First-principles data

diamond (C), complex formed by O at a substitutional site and Mg at a substitutional site, charge 0, spin 1, about Cs symmetry, nucleus: C with 3 C at 1.49 to 1.50 Å and 1 Mg at 2.43 Å, with the most spin; DD-PBE0 on HSE06 geometries (remark: the ground state is unsure); isotropic HFCC for ¹³C 66.9 MHz; ¹³C anisotropic hyperfine parameter b (A∥ = a + 2b) 38.1 MHz; local spin population from Voronoi analysis 0.644 electrons
4H-SiC, complex formed by a substitutional Sc impurity at the Si site and C on the Si site, 4H polytype, charge 0, spin 1/2, on the hexagonal site of Si and the quasi-cubic site of Si, about Cs symmetry, nucleus: C with 4 Si at 1.88 to 1.89 Å, 2.93 Å from the atom with the most spin; DD-PBE0 on HSE06 geometries; isotropic HFCC for ¹³C 12.2 MHz; ¹³C anisotropic hyperfine parameter b (A∥ = a + 2b) 4.20 MHz; local spin population from Voronoi analysis 0.038 electrons